Crystal & Space group & Case & Functional & Volume [Å^3/atom] \\
\hline
Co2PtNiSi4 & Pm & at 3 GPa & GGA-PBEsol & 12.3 \\